Cu2SrGeS4 [No. 121] / r2SCAN / magnetic moment: 0.0 Bohr magnetons per atom
EuCs2I4 [No. 139] / r2SCAN / magnetic moment: 0.0 Bohr magnetons per atom
LaNi2Si [R-3m] / PBE / magnetic moment: 0.0 Bohr magnetons per atom
Cs2SiAs2 [Ibam] / r2SCAN / magnetic moment: 0.0 Bohr magnetons per atom
RuNaO3 [No. 62] / r2SCAN / magnetic moment: 0.0 Bohr magnetons per atom
FeCuF6 [No. 13] / r2SCAN+U / magnetic moment: 0.0 Bohr magnetons per atom
NaLi3MoO5 [P-1] / r2SCAN / magnetic moment: 0.0 Bohr magnetons per atom
Se8IBr [No. 1] / optB86b-vdW / magnetic moment: 0.0 Bohr magnetons per atom